Calculated properties

compound; system; method; remark; ¹⁷⁷Hf isotropic hyperfine parameter a_iso [MHz]; ¹⁷⁷Hf dipolar HFC A_dip (A∥ = A_iso + 2A_dip) [MHz]
baddeleyite-type hafnium oxide; silver substituting for hafnium, charge -2, spin 1/2, about C1 symmetry, nucleus: Hf with 7 O at 1.99 to 2.27 Å, 3.7 Å from the atom with the most spin; r2SCAN on HSE06 geometries; "hardly checked against measurements for such a metal; the isotropic part lacks core polarization"; 13.1; 1.23